First-principles data

(101) surface of α-cristobalite SiO₂ with 4.9 single Si-OH groups per nm², reaction OH* + aniline → NHPh* + H2O, slab cell with a surface area of 1.63 nm²
functional: r2SCAN+rVV10
remark: this method missed its lab check on barriers
Ea from the adsorbed state: 1.72 eV
ΔE‡ relative to the separated reactants: 0.87 eV

amorphous SiBCN with 8% H (modelled as Si28B24N54C8H10), reaction B-C + H2 → B-H + H-C of one molecule with one B-C bond, at the bond with the lowest transition state found
functional: r2SCAN+rVV10
remark: barely checked against measurements; the glass is a bond-switching model; this glass's gap and easiest reactions may be those of defects; probably about 0.2 eV too low, to judge by coupled cluster on molecules
activation energy relative to the molecule's lowest-energy state next to the bond: 0.61 eV

amorphous InGaZnO4 with 6.9 OH per nm², reaction O-Si(SiCl3)Cl2* + H2O → O-Si(SiCl3)Cl(OH)* + HCl (co-reactant's ligand exchange; following O-H* + Si2Cl6 → O-Si(SiCl3)Cl2* + HCl; the grafted Si is bonded to one O of the surface; SiCl3 = trichlorosilyl), 1.16 nm² cell
functional: RPBE//r2SCAN+rVV10
remark: r2SCAN+rVV10 missed its lab check on barriers; one patch of a glass that a learned potential made
activation energy from an intermediate: 0.88 eV
ΔETS with reactants at infinite separation as reference: 0.69 eV
reverse barrier from an intermediate: 0.73 eV
ΔE‡_overall, largest rise from any state to a subsequent one, desorption step included: 0.88 eV

clean copper (111) surface, reaction HfCp2Me2 → Hf(C5H5)2Me* + Me* (HfCp2Me2 = bis(cyclopentadienyl)dimethylhafnium), slab cell with a surface area of 0.88 nm²
functional: rev-vdW-DF2//r2SCAN+rVV10
remark: r2SCAN+rVV10 missed its lab check on barriers; a lower path may exist
Ea from the adsorbed state: 0.87 eV
ΔE‡ relative to the separated reactants: 0.18 eV

H-covered Si(001)-2×1, reaction H* + H* → H2(g) (recombinative desorption) at the two atoms of one dimer (Si-H and Si-H), 2.36 nm² cell
functional: HSE06-D3(BJ)//r2SCAN+rVV10 with a ωB97M-V cluster correction
remark: r2SCAN+rVV10 missed its lab check on barriers
ΔE‡: 2.86 eV
energy barrier of the reverse surface reaction, from adsorbed products: 0.64 eV

Cl-covered Ge(111), reaction SiH3(g) + Cl* → SiH3Cl(g) (abstraction by a radical) at a surface Ge atom, 1.25 nm² cell
functional: rev-vdW-DF2//r2SCAN+rVV10
remark: r2SCAN+rVV10 missed its lab check on barriers
activation barrier from the adsorbed state: 0.00 eV
ΔETS with reactants at infinite separation as reference: -0.15 eV

bare GaN(10-10), reaction C3H8(g) → CH(CH3)2* + H* (dissociative adsorption; CH(CH3)2 goes to the Ga atom and H to the N atom) at two bonded surface atoms (bare Ga and bare N), lateral cell area of 1.32 nm²
functional: HSE06-D3(BJ)//r2SCAN+rVV10
remark: r2SCAN+rVV10 missed its lab check on barriers
activation barrier from the adsorbed state: 1.17 eV
ΔETS with reactants at infinite separation as reference: 0.59 eV
reverse reaction barrier: 2.46 eV
maximum uphill energy along the reaction pathway, from any state to any later one: 1.17 eV

otherwise H-covered Si(001)-2×1, reaction Ge2H6(g) → GeH3* + GeH3* (dissociative adsorption; GeH3 goes to the Si atom and GeH3 to the Ge atom) at the two atoms of one dimer (bare Si and bare Ge), 2.36 nm² cell
functional: RPBE//r2SCAN+rVV10
remark: r2SCAN+rVV10 missed its lab check on barriers; a lower path may exist
activation barrier from the adsorbed state: 0.72 eV
ΔETS with reactants at infinite separation as reference: 0.77 eV
maximum uphill energy along the reaction pathway, from any state to any later one: 0.77 eV

bare anatase TiO₂(001) surface, etch step *TiF + HF(g) → *TiF-F + H (on 1 OH) (HF splitting its H-F bond; once the site has reacted with 1 HF), A = 1.28 nm² per surface cell
functional: RPBE//r2SCAN+rVV10
remark: not checked against measurements; a barrierless path may exist; a lower path may exist
intrinsic activation energy (relative to the adsorbed reactant): 0.88 eV
saddle-point energy relative to the separated reactants: 0.66 eV
Ea,rev: 0.84 eV

hydroxylated m-ZrO₂(-111), OH_br density = 4.5 nm⁻² (br = bridging), reaction O-Zr(NMe2)3* → O-Zr(NMe2)(NMeCH2)* + HNMe2 (hydrogen transfer between ligands; following O-H* + Zr(NMe2)4 → O-Zr(NMe2)3* + HNMe2; the grafted Zr is bonded to two O of the surface), lateral cell area of 1.33 nm²
functional: RPBE//r2SCAN+rVV10
remark: not checked against measurements
ΔE‡: 1.53 eV
energy barrier of the reverse surface reaction, from adsorbed products: 0.61 eV
ΔE‡_overall, largest rise from any state to a subsequent one, desorption step included: 1.53 eV

a-ZrSiO₄, reaction Si-O + H2O → Si-OH + H-O of one molecule with one Si-O bond, local environment of one typical 1.67 Å bond: 4 O around the attacked Si, 1 Si and 2 Zr around the leaving O, whose remaining bonds make 126° and 129° with that bond
functional: r2SCAN on r2SCAN+rVV10 geometries
remark: barely checked against measurements; a learned potential made the glass; other bonds change too; probably about 0.2 eV too low, to judge by coupled cluster on molecules; the search is unsure in glasses with a metal; includes the molecule's move from another atom, where it may react more easily; the attacked bond doesn't fully break
activation energy relative to the molecule's lowest-energy state next to the bond: 2.33 eV

4H-SiC(0001) with all other sites capped by H, reaction C2H5* → H* + C2H4(g) (β-hydride elimination; the group's β H atom goes to the Si atom that bore the alkyl) at two neighbouring top atoms (Si-C2H5 and Si-H), lateral cell area of 0.98 nm²
functional: rev-vdW-DF2//r2SCAN+rVV10
remark: not checked against measurements
ΔE‡: 3.57 eV
energy barrier of the reverse surface reaction, from adsorbed products: 2.40 eV